DFT (r2SCAN) run on C in Fd-3m, B on C's site next to a vacancy of C, net spin 1 μB at charge -2 and 0 μB at charge -3 (remark: the pair isn't bound at some charges; an unsure charge correction; one charge would lose its carrier to a band; this method missed its lab check) finished: (2-/3-) level relative to the valence band maximum = 4.58 eV, (2-/3-) level's depth below the conduction band minimum = -0.23 eV
r2SCAN+rVV10 run on α-cristobalite SiO2(101) with 4.9 single Si-OH groups per nm², reaction O-V(NMe2)3* + H2O → O-V(NMe2)2(OH)* + HNMe2 (co-reactant's ligand exchange; following O-H* + V(NMe2)4 → O-V(NMe2)3* + HNMe2; the grafted V is bonded to one O of the surface), 1.63 nm² cell (remark: the reference surface isn't in its lowest form; the reference surface relaxed to a lower form) finished: lower bound on the TS imaginary frequency = 202 1/cm
rev-vdW-DF2 run on clean Si(111)(2×2) with adatoms, band of the Si-H stretch of SiH bonded to three Si (one mode per cell) at the reacting site after the step AsH3(g) → AsH2* + H* (at an adatom and the nearest rest atom (bare Si and bare Si)), 1.5 nm² cell (remark: the product may have lower forms) finished: average length of the bonds undergoing the stretching vibration = 1.507 Å
hybrid DFT (HSE06) run on cuprite Cu2O, Cl incorporated on the O sublattice, net spin 0 μB at charge +1 and 1 μB at charge 0 (remark: it has rearranged away from the named sites; one charge is never the lowest (negative U); such energies were too low in their lab check) finished: vertical photoionisation energy for electron release from charge state 0 = 1.62 eV, E_em for hole capture at q = 0 (vertical, if radiative) = 0.42 eV
PW6B95-D3(BJ)//ωB97X-D3(BJ) run on the gas-phase ligand exchange VCl4 + Zn(C2H5)2 → V(C2H5)Cl3 + Zn(C2H5)Cl (remark: not checked against measurements) finished: enthalpy change of the reaction at 298 K = -59.1 kJ mol⁻¹
optB88-vdW//rev-vdW-DF2 run on reaction Ni(tmeda)Cl* → Ni(tmeda)* + Cl* on Al-terminated Ni2Al3(10-11), tmeda: tetramethylethylenediamine (remark: this method puts whole depositions too far uphill) finished: reaction energy at infinite separation of the adsorbed species = 0.13 eV
LAK on r2SCAN geometries run on amorphous In-Ga-Zn oxide (In:Ga:Zn = 5:1:6), Zn atom (bonded to 4 O; to 5 O without the defect; 3.45 Å from the defect) at an O vacancy with one H 2.5 Å away (charge -1; as H on metal; the missing O was bonded to 2 In and 2 Zn; the metals nearest to the vacant site are In at 1.6 Å, In at 1.9 Å, In at 2.5 Å, Zn at 2.5 Å and Zn at 2.8 Å) (remark: such values missed their lab check; a learned potential made the glass; it may ionize in a larger cell; metals trap two of the electrons, and in HSE06 such forms are almost never as stable as charge +1; includes a lasting rearrangement of the glass) finished: ⁶⁷Zn NQCC (C_Q) = 17.4 MHz
harmonic transition-state theory on r2SCAN+rVV10//rev-vdW-DF2 run on surface reaction HCOOH* → CHOH* + O* over Ru(0001) at a chd coverage of 1.9 per nm², 1.59 nm² cell, chd: 1,3-cyclohexadiene (remark: the same calculation in rev-vdW-DF2 missed its lab check on clean surfaces' barriers) finished: log₁₀ of the forward rate constant k_f (s⁻¹) at 200 °C = 6.1, log₁₀ of the forward rate constant k_f (s⁻¹) at 300 °C = 7.2, log₁₀ of the forward rate constant k_f (s⁻¹) at 400 °C = 8.0